{"compound": "amorphous In-Ga-Zn-O (In:Ga:Zn = 2:1:3)", "system": "Zn atom (bonded to 3 O; 3.68 Å from the defect) at an O vacancy holding one H (charge -1; as H on metal; the missing O was bonded to 3 In and 1 Zn; nearest metals In at 2.0 Å, In at 2.1 Å, Zn at 2.4 Å, Zn at 3.2 Å and Zn at 3.2 Å)", "method": "r2SCAN", "remark": "not checked against measurements; a learned potential made the glass; it may ionize in a larger cell; metals trap two of the electrons, and in HSE06 such forms are almost never as stable as charge +1; includes a lasting rearrangement of the glass; without the cell's charged background, about 0.2 eV higher per unit of positive charge; with the core hole its sign may differ", "initial-state ΔBE(Zn 1s) vs. the Zn mean in the defect-free film [eV]": 0.23, "initial-state chemical shift of the Zn 1s XPS binding energy from the same atom's defect-free value [eV]": -0.77}
{"compound": "amorphous Ga-Zn oxide (Ga:Zn = 1:2)", "system": "Zn atom (bonded to 4 O; to 5 O without the defect; 3.90 Å from the defect) at an O vacancy holding one H (charge +1; as H on metal; the missing O was bonded to 1 Ga and 3 Zn; nearest metals Ga at 1.8 Å, Zn at 2.0 Å, Zn at 2.3 Å, Zn at 3.1 Å and Ga at 3.4 Å)", "method": "r2SCAN", "remark": "not checked against measurements; a learned potential made the glass; includes a lasting rearrangement of the glass; without the cell's charged background, about 0.2 eV higher per unit of positive charge; with the core hole its sign may differ", "initial-state ΔBE(Zn 1s) vs. the Zn mean in the defect-free film [eV]": 0.18, "initial-state chemical shift of the Zn 1s XPS binding energy from the same atom's defect-free value [eV]": -0.01}